First-principles data

RbRh2NbO6 (rubidium rhodium niobium oxide) in P6_322
functional: r2SCAN+rVV10
net magnetization: 0.0 μB per atom

BeB2O4 in R-3
functional: DFT-r2SCAN
net magnetization: 0.0 μB per atom

silver antimony selenide in Fd-3m
functional: r2SCAN+rVV10
net magnetization: 0.0 μB per atom

caesium selenide in P-3m1
functional: r2SCAN+rVV10
net magnetization: 0.0 μB per atom

SrCaAt4 in P2/m
functional: r2SCAN+rVV10
net magnetization: 0.0 μB per atom

MgHSCl in P6_3mc
functional: r2SCAN+rVV10
net magnetization: 0.0 μB per atom

K2Mn4SnTe3 (potassium manganese tin telluride) in Amm2
functional: DFT-r2SCAN
net magnetization: 0.0 μB per atom

SnF3 in Fm-3m
functional: DFT-PBE
net magnetization: 0.0 μB per atom

SrGeTeO6 in P312
functional: DFT-r2SCAN
net magnetization: 0.0 μB per atom

perovskite KTiO2F
functional: r2SCAN+rVV10
net magnetization: 0.0 μB per atom

lithium hexafluoroferrate(III) in R-3
functional: r2SCAN+U
net magnetization: 0.0 μB per atom

Cu2WO4 (copper tungsten oxide) in P4/nbm
functional: DFT-r2SCAN
net magnetization: 0.0 μB per atom

(C4H8Se2)(C2I2) in C2/m
functional: r2SCAN+D4
net magnetization: 0.0 μB per atom

BaAu2SnSe4 (barium gold tin selenide) in I222
functional: r2SCAN+rVV10
net magnetization: 0.0 μB per atom

lithium magnesium germanate in P2/c
functional: DFT-r2SCAN
net magnetization: 0.0 μB per atom

MnC3S in Pmm2
functional: r2SCAN+rVV10
net magnetization: 0.0 μB per atom

ScAl3P4 (scandium aluminum phosphide) in P-43m
functional: DFT-r2SCAN
net magnetization: 0.0 μB per atom

Cs3Au3Sb2 (cesium gold antimonide) in R-3m
functional: HSEsol
net magnetization: 0.0 μB per atom

TiCu4Be in P63mc
functional: DFT-r2SCAN
net magnetization: 0.0 μB per atom

KSrSb in P63/mmc
functional: DFT-PBE
net magnetization: 0.0 μB per atom

RaAs2O6 in Fd-3m
functional: DFT-r2SCAN
net magnetization: 0.0 μB per atom

Ti6AlSi (titanium aluminum silicide) in P-6m2
functional: DFT-r2SCAN
net magnetization: 0.0 μB per atom

La4IrSbSe2 in I4/mmm
functional: DFT-PBE
net magnetization: 0.0 μB per atom

K4CuF6 in I4/mmm
functional: DFT-r2SCAN
remark: the magnetic order is undecided
net magnetization: 0.1 μB per atom